DFT results

* hexagonal ordered Cu$_{3}$In$_{0.5}$Ga$_{0.5}$ (P-6m2), Li replacing Cu (Li$_{Cu}$) (site 1 of 2), 1 out of 36: GAM (remark: doubtful: it includes the strain energy of another functional's geometry) substitution energy 0.31 eV
* SnGeS2Se2 (P21/m), Si substituting for Sn, 1 in 4: rVV10 substitution energy 0.17 eV